Calculated properties

Task: estimate the r²SCAN+rVV10 and r²SCAN result for C4H7KO6 [Cc].
Answer: largest clamped film e31f 0.24 C/m² and largest harvesting figure 1.5 GPa

Q: What does r²SCAN+rVV10 and r²SCAN give for ordered AgIn0.5Al0.5Se2 [I-4]?
A: The largest clamped film e31f is 0.39 C/m² and the largest harvesting figure is 1.8 GPa.

Task: estimate the r²SCAN and HSE06 result for gadolinium titanate [Cmc2_1].
Answer: largest clamped film e31f 3.32 C/m² and largest harvesting figure 26.4 GPa

Q: What does r2SCAN give for zinc-blende beryllium polonide?
A: The largest clamped film e31f is 0.31 C/m² and the largest harvesting figure is 1.1 GPa.

Task: estimate the r²SCAN+U and PBEsol+U result for Sr3FeMoO7 [I4mm].
Answer: largest clamped film e31f 2.82 C/m² and largest harvesting figure 12.8 GPa

Q: What does r²SCAN+rVV10 and r²SCAN give for InAlSnF6 [Cm]?
A: The largest clamped film e31f is 0.43 C/m² and the largest harvesting figure is 1.7 GPa.

Task: estimate the r²SCAN+rVV10 and r²SCAN result for C3H5NO2SZn [P2_12_12_1].
Answer: largest clamped film e31f 0.14 C/m² and largest harvesting figure 0.35 GPa

Task: estimate the r²SCAN and HSE06 result for NpO2(IO3) [Pna2_1].
Answer: largest clamped film e31f 0.44 C/m² and largest harvesting figure 2.4 GPa

Task: estimate the r²SCAN+rVV10 and r²SCAN result for BaAu2GeSe2S2 [C2].
Answer: largest clamped film e31f 0.30 C/m² and largest harvesting figure 0.7 GPa

Task: estimate the r2SCAN result for Bi6TiV2O16 [C2].
Answer: largest clamped film e31f 1.10 C/m² and largest harvesting figure 3.0 GPa

Task: estimate the r²SCAN+U and HSE06 result for AgMnV2O7 [C2].
Answer: largest clamped film e31f 1.48 C/m²

Task: estimate the r²SCAN+rVV10 and r²SCAN result for Ba2YAlS5 [Cmc2_1].
Answer: largest clamped film e31f 0.30 C/m² and largest harvesting figure 0.94 GPa

Task: estimate the r²SCAN+rVV10 and HSE06 result for C8H8Br2CoN4 [I4_122].
Answer: largest clamped film e31f 0.03 C/m² and largest harvesting figure 0.02 GPa

Task: estimate the r2SCAN result for Y5AgS8 [I-4].
Answer: largest clamped film e31f 0.75 C/m² and largest harvesting figure 2.6 GPa